[MACE-MPA-0 (machine-learned potential)] chalcopyrite CuAlS2, Au_Al defect, 1/8 substitution: substitution energy = 3.2 eV
[OFR2] TiVMoCo (P4mm): density of states within about 0.2 eV of the Fermi energy = 0.924 states/eV per atom, mean Fermi velocity ⟨vF⟩ = 2.168 10⁵ m/s